First-principles data

With r2SCAN, we obtain for Sn2Ba3P4 in P2_1/c a bulk modulus of 41 GPa.

Calculations on HfSeI in P4_2/mmc with r2SCAN+rVV10 yield a bulk modulus of 47 GPa.